Simulation summary

Within BEEF-vdW, GdZn<sub>5</sub> (No. 191) (remark: doubtful: it includes the strain energy of another functional's geometry) is found to have an enthalpy of formation of -0.25 eV per atom.